Simulation summary

Crystal & Symmetry & Case & Theory & Remark & Result & experimental value \\
\hline
Ga$_{4}$P$_{3}$Sb & P1, no. 1 & Te substitutional on Sb, 1 in 4 & SevenNet-l3i5 (machine-learned potential) & - & substitution energy -0.50 eV & - \\
SnCdTlKTe$_{4}$ & I222, no. 23 & (010) facet, 8.4 Å film & HISS & - & electron affinity 3.87 eV & - \\
CuCoMgO$_{4}$ & Imma, no. 74 & neutral O-site vacancy (3-fold site), 28-atom cell & r2SCAN+rVV10 & - & calculated gap between filled and empty levels 0.000 eV & - \\
Rb$_{3}$HCl$_{2}$ & P$\bar{3}$m1, no. 164 & (10$\bar{1}$0) facet, 11.7 Å film & r2SCAN & - & surface energy 0.31 J/m2 & - \\
Ti$_{5}$C$_{3}$P$_{2}$ & R$\bar{3}$m, no. 166 & Si substitutional on C (site 1 of 2), 1 in 12 & r2SCAN & - & lattice constant a 3.212 Å; lattice constant c 41.69 Å; mean distance from the doped site to its 6 nearest neighbours 2.347 Å; change in volume per atom 2.689 % & - \\
Al$_{6}$CoRu$_{5}$ & Cmmm, no. 65 & - & r2SCAN & - & formation energy -0.69 eV/atom & - \\
CoAuIn3 & P3m1 & - & HSE06 & - & density of states within about 0.4 eV of the Fermi level 0.274 states/eV per atom & - \\
AlY$_{3}$C$_{3}$ & Pmma, no. 51 & B substitutional on C (next to 1 Al), 1 in 12 & MACE-MPA-0 (machine-learned potential) & - & substitution energy 1.07 eV & - \\
NiAs-type AlP & P63/mmc & - & LDA & - & calculated band gap 0.00 eV & AlP (zincblende, F-43m): band gap = 2.45 eV (298 K, indirect) \\
Sn$_{4}$AuPd$_{6}$Cu & P$\bar{3}$m1, no. 164 & (10$\bar{1}$0) facet, 11.7 Å film & HSEsol & - & density of states within about 0.2 eV of the Fermi level 0.319 states/eV per atom & - \\
Y$_{3}$MgN & Pm$\bar{3}$m, no. 221 & neutral Mg-site vacancy, 40-atom cell, from the pure elements & r2SCAN-L & doubtful: it includes the strain energy of another functional's geometry & formation energy 2.39 eV & - \\
GaCuMg$_{4}$ & C2/c, no. 15 & (001) facet, 9.5 Å film & PBEsol & - & density of states within about 0.2 eV of the Fermi level 0.424 states/eV per atom & - \\
BiMnS$_{2}$Cl & Pnma, no. 62 & (010) facet, 7.7 Å film & LDA & not the ground state & net magnetic moment 1.00 μB/atom & - \\
strontium indium oxide & Fd$\bar{3}$m, no. 227 & - & r2SCANh & - & calculated band gap 3.19 eV & SrIn2O4 (tunnel structure, Pnma): band gap = 3.6 eV \\
alpha-SrSiO3 & C2/c & Ag substituting for Sr (site 2 of 2), 1 in 6 & DD-RSH-CAM & doubtful & calculated widest gap near the Fermi level 5.369 eV & - \\
Zr2TiSe6 & P-31m & - & r2SCAN+D3(BJ) & - & volume 24.3 Å³/atom & - \\
GaAg$_{14}$Ge & Amm2, no. 38 & neutral interstitial N atom, 32-atom cell & SCAN+rVV10 & - & density of states within about 0.4 eV of the Fermi level 0.264 states/eV per atom & - \\
ordered Hg0.75Cd0.25Se0.25S0.25Te0.5 & Pm & - & PBEsol & - & energy of mixing from Hg3CdSe2Te2 and Hg3CdS2Te2 in the R3m structure -0.484 meV/atom & - \\
NdGa6 & P4/nbm & - & PBEsol & - & density of states within about 0.4 eV of the Fermi level 1.037 states/eV per atom; spin polarisation near the Fermi level 73.35 %; largest spin moment on one atom 3.085 μB & - \\
Al$_{3}$FeMn$_{2}$ & P4/mmm, no. 123 & Pb substitutional on Al (13-fold site), 1 in 12 & r2SCAN & - & density of states within about 0.4 eV of the Fermi level 0.621 states/eV per atom; spin polarisation near the Fermi level -29.29 %; net spin moment of the cell 24.95 μB; largest spin moment on one atom 3.352 μB & - \\
germanous oxide & Imm2, no. 44 & isolated sheet, 1 layer & GLLB-SC & - & calculated band gap 4.77 eV & - \\
Sn2Si5C6Ge & Cm & - & PET-OMat-S (machine-learned potential) & - & shear modulus (Hill average) 108.4 GPa; Young's modulus (Hill average) 262.8 GPa; Poisson's ratio (Hill average) 0.212; Vickers hardness (empirical estimate) 16.37 GPa & - \\
InAgAuCa & F$\bar{4}$3m, no. 216 & - & HSE06 & - & density of states within about 0.2 eV of the Fermi level 0.340 states/eV per atom; mean Fermi velocity 10.12 10⁵ m/s & - \\
Ga$_{3}$RhSc$_{2}$ & P6$_{3}$/mmc, no. 194 & Cd substitutional on Ga, 1 in 18 & r2SCAN & doubtful: the average over energy may be far from the value at the Fermi level itself, and can even change the other way & density of states within about 0.4 eV of the Fermi level 0.498 states/eV per atom & - \\